Calculated properties

PBE0-D3(BJ) gives the gas-phase reaction MoCp2H2 → MoCp2H + H a Mo-H bond distance to the departing ligand in the reactant complex of 1.675 Å, a total Wiberg-Mayer bond order to the leaving ligand of 0.76, a compliance-based force constant of the bond that breaks of 215 N/m, a net Bader charge on the leaving group in the reactant of -0.26 e and a De (frozen fragment geometries) of 296 kJ/mol.